Computed values

Formula	System	Theory	Remark	Result
α-cristobalite SiO2(101) surface with 4.9 single silanol groups per nm²	C atom (in C4H8O; bonded to 3 H and C) of reacted butanal (turned into C4H9O2 (with OH from the slab, on Si)), surface coverage 0.61 nm⁻²	HSE06 ΔSCF on r2SCAN+rVV10 geometries	its lab check passed, but had no case like this; other products may be lower	C 1s BE (vs. E_vac of the adsorbate-free surface, one-point calibration to experiment) 290.14 eV
Ru(0001) surface with a 1/4 ML p(2×2) oxygen adlayer in hcp hollow sites	C atom (bonded to H and 2 C; one of 5 alike) of intact adsorbed aniline, surface coverage 0.99 nm⁻²	RPBE ΔSCF on r2SCAN+rVV10 geometries	its lab check passed, but had no case like this	C 1s binding energy (referenced to the Fermi level, calibrated to one measured line) 284.31 eV